Calculated properties

| compound | space group | theory | result |
|---|---|---|---|
| AuNi2La2 | Cmmm | DFT-r2SCAN | distance between nearest nickel atoms 2.46 Å; d_NN(Ni–Au) 2.76 Å; d_NN(La–Ni) 2.93 Å |
| Na2Rb3I3Cl2 | I4/mmm | r2SCAN+rVV10 | effective mass of holes in the a–b plane 1.9 m0; c-axis hole effective mass 45 m0 |
| AcMn3Ga4O12 | Im-3 | r2SCAN+U | d_NN(Mn–O) 1.93 Å; d_NN(Ga–O) 1.99 Å; d_NN(Ac–O) 2.68 Å |
| Rb4ThPu3Se8 | R-3m | r2SCAN+rVV10 | magnetisation μ_0M 0.36 T; spin polarization ratio at the Fermi level 100 % |
| Ga2ZnMgSc4 | R-3m | DFT-r2SCAN | ⟨q_Bader⟩(Sc) 1.32 e; ⟨q_Bader⟩(Mg) 1.18 e; ⟨q_Bader⟩(Zn) -1.46 e; ⟨q_Bader⟩(Ga) -2.50 e |
| Ga2HgTe2S2 | C2 | r2SCAN+rVV10 | theoretical min. direct gap (incl. SOC) 1.06 eV |
| In4MnCdS8 | P-4 | r2SCAN+rVV10 | effective mass of holes in the a–b plane 3.8 m0; c-axis hole effective mass 5.3 m0 |
| PtPd4Nb5 | P4/mmm | DFT-r2SCAN | volume per atom 16.1 Å^3/atom |